Within ωB97X-D3(BJ), gaseous TeMePh⁻ (doublet, in loosely held pieces, anion of: methyl(phenyl)tellurium) (remark: the ion is at best metastable) is found to have a zero-point energy of 3.304 eV.
gaseous B(NH2)(NHtBu)2⁺ (doublet, cation of: aminobis(tert-butylamino)borane) was studied in ωB97X-D3(BJ), where its zero-point energy equals 8.453 eV.
Within ωB97X-D3(BJ), gaseous SbCl3(SMe2)⁺ (doublet, in loosely held pieces, cation of: trichloro(dimethyl sulfide)antimony) is found to have a zero-point energy of 2.187 eV.
gaseous Al(OH)(Me-amd)2⁺ (doublet, cation of: bis(N,N'-dimethylacetamidinato)(hydroxo)aluminium) was studied in ωB97X-D3(BJ), where its zero-point energy equals 7.574 eV.